Computed values

With r2SCAN, we obtain for orthorhombic HoPS [Pnma] (600 K) a median group velocity of heat-carrying phonons along the direction of lowest thermal conductivity of 1.9 km/s and a median phonon scattering time for heat-carrying modes in the direction of poorest heat conduction of 10 ps.

With r2SCAN, we obtain for trigonal YMgCuP₂ [P3m1] (300 K) a median group velocity of heat-carrying phonons along the direction of lowest thermal conductivity of 2.0 km/s and a median phonon scattering time for heat-carrying modes in the direction of poorest heat conduction of 5.6 ps.

With r2SCAN, we obtain for tetragonal HfSnO₄ [I-4m2] (300 K) a median group velocity of heat-carrying phonons along the direction of lowest thermal conductivity of 2.0 km/s and a median phonon scattering time for heat-carrying modes in the direction of poorest heat conduction of 26 ps.

Calculations on tetragonal CoCrS₂ [P-4m2] (300 K) with r²SCAN+rVV10 yield a κ-weighted median phonon group velocity for transport along the most conductive direction of 3.0 km/s and a τ_median of heat carriers along the axis of largest κ of 37 ps.

With r2SCAN, we obtain for PrZnSbO [P4/nmm] (at 300 K) a κ-weighted median phonon group velocity for transport along the most conductive direction of 1.7 km/s and a τ_median of heat carriers along the axis of largest κ of 5.9 ps.

Calculations on monoclinic Pb₂CdO₂Br₂ [C2/m] (600 K) with r²SCAN+rVV10 yield a κ-weighted median phonon group velocity for transport along the most conductive direction of 1.3 km/s and a τ_median of heat carriers along the axis of largest κ of 4.5 ps.

Calculations on tetragonal NdBi₂O₄Br [P4/mmm] (600 K) with r2SCAN yield a median group velocity of heat-carrying phonons along the direction of lowest thermal conductivity of 1.7 km/s and a median phonon scattering time for heat-carrying modes in the direction of poorest heat conduction of 24 ps.

With r2SCAN, we obtain for orthorhombic NdCrS₃ [Pnma] (300 K) a median group velocity of heat-carrying phonons along the direction of lowest thermal conductivity of 2.1 km/s and a median phonon scattering time for heat-carrying modes in the direction of poorest heat conduction of 15 ps.

Calculations on YScS3 [Pnma] (at 300 K) with r2SCAN yield a κ-weighted median phonon group velocity for transport along the most conductive direction of 2.1 km/s and a τ_median of heat carriers along the axis of largest κ of 2.7 ps.

Calculations on Sr2CuCrO3S [P4/nmm] (at 300 K) with r2SCAN yield a median group velocity of heat-carrying phonons along the direction of lowest thermal conductivity of 3.1 km/s and a median phonon scattering time for heat-carrying modes in the direction of poorest heat conduction of 22 ps.

Calculations on FeNbS5 [P21/m] (at 300 K) with r²SCAN+rVV10 yield a median group velocity of heat-carrying phonons along the direction of lowest thermal conductivity of 1.3 km/s and a median phonon scattering time for heat-carrying modes in the direction of poorest heat conduction of 28 ps.

With r2SCAN, we obtain for orthorhombic Bi₂OS₂ [Cmc2₁] (300 K) a median group velocity of heat-carrying phonons along the direction of lowest thermal conductivity of 1.4 km/s and a median phonon scattering time for heat-carrying modes in the direction of poorest heat conduction of 13 ps.